SOGGA gives Pb3Ge11 (space group No. 160) (remark: doubtful: it includes the strain energy of another functional's geometry) an enthalpy of formation of 0.2 eV atom⁻¹.